[HSE06 on r²SCAN geometries] amorphous In-Ga-Zn oxide (In:Ga:Zn = 5:1:6), metal with a share of the trapped electrons at an O vacancy holding one H (charge -1; with two electrons trapped on metals) (remark: such values missed their lab check; a learned potential made the glass; most sites may ionize in a larger cell; most sites are probably less stable than at charge +1): greatest absolute value of e²qQ/h (C_Q) for ⁷¹Ga among 5 such sites occupied by gallium = 51.0 MHz, site-to-site variation (1σ) in the magnitude of the ⁷¹Ga nuclear quadrupole coupling constant C_Q among 5 gallium sites = 14.3 MHz
[LAK on r²SCAN geometries] Ga-Zn-O in the amorphous phase (Ga:Zn at. ratio 1:5), metal with a share of the trapped electrons at an O vacancy holding one H (charge -1; with two electrons trapped on metals) (remark: such values missed their lab check; a learned potential made the glass; some sites may ionize in a larger cell; most sites are probably less stable than at charge +1): mean absolute ⁷¹Ga quadrupolar coupling constant C_Q over 14 sites where that atom is Ga = 24.2 MHz, min abs(C_Q) of ⁷¹Ga for 14 sites with Ga as that atom = 12.9 MHz, greatest absolute value of e²qQ/h (C_Q) for ⁷¹Ga among 14 such sites occupied by gallium = 36.4 MHz, site-to-site variation (1σ) in the magnitude of the ⁷¹Ga nuclear quadrupole coupling constant C_Q among 14 gallium sites = 6.1 MHz